Simulation summary

According to hybrid DFT (HSE06), an O vacancy near the interface of a SiO2 layer on the polar faces of Al0.25Ga0.75N (2.7 Å into the amorphous SiO2 from interface 2, the N face, (000-1), of Al0.25Ga0.75N against SiO2, at a site bonded to 2 Si) (remark: one site in one model; this method missed its lab check) has an isotropic Si-29 hyperfine coupling constant of the atom with the largest spin density, charge state +1 of -1164.4 MHz.